{"compound": "wurtzite Al₀.₆₇Sc₀.₃₃N doped with 8.33% Ga on the cation sites", "system": "(0001) film at 0% biaxial strain, one quasi-random Al28Sc16Ga4N48 cell", "method": "PBEsol", "remark": "not checked against measurements", "static permittivity perpendicular to c (at fixed strain)": 10.15, "static permittivity along c (at fixed strain)": 14.01}